Simulation summary

PBEsol+U gives Cu1 I4 Na3 in R-3m (under 1 GPa pressure) a computed smallest direct gap of 2.918 eV.
HSE06@PBE predicts that In2 S1 Se1 in Pmn21 (-1.6% (001) biaxial strain) has a computed smallest direct gap of 2.180 eV.
PBE+D2 predicts that Cd1 Mg1 Te2 in P-4m2 has a computed smallest direct gap of 1.500 eV.
mBJ predicts that Hf2SiN4 in Cc (on the lattice of Ge2SiN4) has a computed smallest direct gap of 1.536 eV.
HSE06@PBE gives a 2D sheet of S3 Se4 Sn2 Te1 Zr2 a computed smallest direct gap of 0.655 eV.
HSEsol predicts that Al2 N3 Sc1 in P63mc has a computed smallest direct gap of 4.487 eV.
HSE predicts that In3AlN4 in R3m has a computed smallest direct gap of 1.027 eV.
In experiments on AlP (F-43m), the smallest direct gap is 3.6 eV (298 K). PBE+SOC gives zinc blende AlP in F-43m a computed smallest direct gap of 3.207 eV.
HSE gives Hg1 Se2 Zn1 in P3m1 (at the lattice parameters of HgZnS2) a computed smallest direct gap of 1.190 eV.
HSE06@PBE predicts that Pb2GaSbO6 in P4/mmm has a computed smallest direct gap of 1.938 eV.
GGA-PBEsol predicts that GeTi3O8 in R3m (+2.4% biaxial strain in the (0001) plane) has a computed smallest direct gap of 3.493 eV.
GGA-PBE gives I1 Mn2 P1 in Cm a computed smallest direct gap of 0.640 eV.